compound	symmetry	system	method	optical reflectivity at a wavelength of 589 nm [%]	index of refraction at 589 nm	k (589 nm)	index of refraction at 193 nm	k (193 nm)
Au6Al	R-3	at 20 GPa	mBEEF	77.90	0.879	3.518	1.765	1.457